Simulation summary

orthorhombic WSi5C6 (space group C222) by PBEsol => formation energy 0.1 eV/atom
cubic CsRbV2As4 (space group F-43m) by TM => density of states within about 0.2 eV of the Fermi level 0.562 states/eV per atom
cubic ZrNiCuZn (space group F-43m) by r2SCAN => volume 14 Å³/atom
trigonal Cd2Hg4STe5 (space group P3m1), ε_[1-100] = +1.5%, uniaxial by HSE06 => computed band gap 0.0 eV
rhombohedral Be2Cd2S3Te (space group R3m) by PBEsol => hole mass (harmonic mean over directions) 0.356 m_e, shear modulus (Hill average) 24.88 GPa, Young's modulus (Hill average) 66.18 GPa, elastic constant C11 95.20 GPa, elastic constant C12 45.40 GPa
hexagonal Ag3Cu (space group P6_3/mmc), with the lattice vectors of Pt3Cu by r2SCAN => phonon-limited resistivity at 300 K 2 μΩ cm
monoclinic BaCaSiS4 (space group P2_1/m) by r2SCAN => density 3.172 g/cm³, mean distance to the nearest neighbour 2.360 Å, lattice constant a 6.539 Å, lattice constant b 6.699 Å, lattice constant c 8.386 Å, β of the conventional cell 108.0 °
orthorhombic molybdenum monocarbide (MoC) (space group Cmcm), under 8 GPa pressure by PBEsol+DMFT => largest lasting moment of a d shell in the paramagnet 0.075 μB, largest instantaneous moment of a d shell 1.718 μB, mass enhancement of the quasiparticles 1.075